Calculated properties

Task: estimate the r2SCAN result for LaYCu10 [Pmmm].
Answer: heat of formation -0.17 eV atom⁻¹

Task: estimate the r2SCAN+rVV10 result for CuZn<sub>2</sub>GaTe<sub>4</sub> [I-42m, No. 121].
Answer: BTE-calculated LTC along the a axis at 300 K using r2SCAN 13.11 W/m·K, r2SCAN lattice thermal conductivity κ<sub>L</sub> in the b direction at 300 K from the phonon Boltzmann equation 13.11 W/m·K, phonon thermal conductivity along the c axis at 300 K from r2SCAN Boltzmann transport calculations 12.98 W/m·K, Λ at κ<sub>cum</sub>/κ<sub>L</sub> = 0.5 (r2SCAN phonon BTE, 300 K) 188.6 nm, isotope-pure κ<sub>ph</sub> at T = 300 K, averaged over directions (BTE, r2SCAN) 13.40 W/m·K and four-phonon contribution to the total scattering rate of heat-carrying phonons at 300 K (BTE, r2SCAN) 16.5 %

Q: What does r2SCAN give for BaPd<sub>2</sub>P<sub>2</sub> [I4/mmm, No. 139]?
A: The bulk elastic modulus is 102 GPa.

Task: estimate the r2SCAN result for the (102) surface of stannite CuZn<sub>2</sub>GaSe<sub>4</sub>.
Answer: surface energy σ 0.45 J m⁻²

Task: estimate the DD-r2SCANH with spin-orbit coupling result for Mg<sub>2</sub>GaPN<sub>4</sub> [Pmn2<sub>1</sub>, No. 31].
Answer: calculated electronic band gap 4.94 eV

Task: estimate the HSE06 result for CaGeF<sub>6</sub> [R-3, No. 148].
Answer: calculated electronic band gap 8.99 eV

Q: What does HSE06 give for Bi<sub>3</sub>ScS<sub>6</sub> [R-3, No. 148]?
A: The channel electron mobility in the transport direction is 8.2 cm2/V·s and the 1/τ<sub>POP</sub> of channel electrons is 131.5 per ps.

Q: What does the Bethe-Salpeter equation for an X-ray absorption spectrum (on r2SCAN's bands) give for tetragonal strontium molybdate?
A: The BSE absorption cross-section at the first O K-edge peak is 2.49 Mb.